First-principles data

crystal  space group  system  method  remark  result
2H-molybdenum(IV) sulfide  -  pair made of titanium incorporated on the molybdenum sublattice and an interstitial hydrogen atom, 2H phase, experimental lattice parameters, -1 charge state, Cs symmetry  RPBE  the structure may be metastable in r2SCAN  hydrogen–sulfur bond distance in the defect center 1.363 Å
zinc-blende ZnS  F-43m, #216  pair made of silver incorporated on the zinc sublattice and an interstitial hydrogen atom, 0 charge state, C_3v configuration  HSE06 at r2SCAN's lattice  -  H–S bond length at the defect (64-site supercell, single k-point) 1.356 Å